{"formula": "TlCuS2", "sg": "Pna21", "experiment": "TlCuS2 (phase not stated): formation enthalpy -98.6 kJ/mol (298 K, EMF)", "xc": "PBE", "formation enthalpy [eV atom⁻¹]": -0.22}
{"formula": "monoclinic La2NbReN6", "sg": "P21", "xc": "r2SCAN+rVV10", "formation enthalpy [eV atom⁻¹]": -1.23}
{"formula": "monoclinic LaHfNbO6", "sg": "C2", "xc": "PBE", "formation enthalpy [eV atom⁻¹]": -3.20}
{"formula": "orthorhombic GdScF6", "sg": "Imma", "xc": "PBE", "formation enthalpy [eV atom⁻¹]": -3.97}
{"formula": "Au3I2Br", "sg": "C2/m", "xc": "optB86b-vdW", "formation enthalpy [eV atom⁻¹]": 0.03}
{"formula": "rhombohedral AlVO3", "sg": "R-3", "xc": "r2SCAN+U", "formation enthalpy [eV atom⁻¹]": -2.93}
{"formula": "orthorhombic Ba8Co8O23", "sg": "Amm2", "xc": "r2SCAN", "formation enthalpy [eV atom⁻¹]": -2.03}
{"formula": "NaCa2LaS4", "sg": "Cmmm", "xc": "r2SCAN+rVV10", "formation enthalpy [eV atom⁻¹]": -2.29}
{"formula": "GeSe", "sg": "Cmcm", "experiment": "GeSe (Pnma): formation enthalpy -50.3 kJ/mol (298.15 K, fluorine combustion calorimetry)", "xc": "r2SCAN+rVV10", "formation enthalpy [eV atom⁻¹]": -0.16}
{"formula": "orthorhombic SrZn2", "sg": "Cmcm", "case": "without spin polarization", "xc": "r2SCAN", "formation enthalpy [eV atom⁻¹]": -0.02}
{"formula": "PrThSbS", "sg": "P63mc", "xc": "r2SCAN+rVV10", "formation enthalpy [eV atom⁻¹]": -1.68}
{"formula": "orthorhombic Li7U2N6", "sg": "Cmmm", "xc": "r2SCAN", "formation enthalpy [eV atom⁻¹]": -1.02}